Computed values

2H-niobium diselenide | DFT-r2SCAN | root-mean-square Fermi velocity 2.20 10⁵ m/s | plasma frequency along a 1.35 eV | plasma frequency along b 1.35 eV | plasma frequency along c 1.05 eV
BaBi3 (space group Pm-3m), (221) surface | r²SCAN+rVV10 | work function 3.49 eV
CuCsS₃ (space group C2/c) | Boltzmann equation in r²SCAN+rVV10 | mean width of the phonons, as a share of their frequency, in r2SCAN with dispersion forces at 300 K 8.2 %
Sc₂GeSe (space group I4₁/amd), temperature: 300, mass of: Se, mass: 32.0 | Boltzmann equation in r²SCAN, with Se's mass set to 32 | mean width of the phonons, as a share of their frequency, at 300 K by the Boltzmann equation in r2SCAN, with one element's mass changed 0.51 % | share of the lattice thermal conductivity that is tunnelling between modes at 300 K by the Boltzmann equation in r2SCAN, with one element's mass changed 1.70 % | share of the heat-carrying phonons' scattering that is by four-phonon collisions at 300 K by the Boltzmann equation in r2SCAN, with one element's mass changed 9.5 % | free path beyond which half of the heat is carried at 300 K by the Boltzmann equation in r2SCAN, with one element's mass changed 40.3 nm
SnAl₂Ga₃La₃O₁₄ (space group P321) | DFT-r2SCAN | volume 13.1 Å³ per atom
Al₃Mg₉Na (space group C2/m) | r²SCAN, with independent particles | film's extinction coefficient k at 365 nm 3.31 | film's refractive index n at 365 nm 0.56
GaZn₂CuTe₄ (space group I4̄2m), temperature: 900, carriers: holes, doping: 19 | AMSET, without screening, in r²SCAN with spin-orbit coupling | mobility of holes at 900 K by AMSET 29 cm²/(V s) | Seebeck coefficient with 10¹⁹ holes per cm³ at 900 K by AMSET 425 μV/K | peak power factor with holes at 900 K by AMSET 21.7 μW/(cm K²)
Zn₂BaSi₂O₇ (space group Cmcm) | HISS | calculated band gap by HISS 6.21 eV | calculated excess of the least direct gap over the band gap by HISS 0.16 eV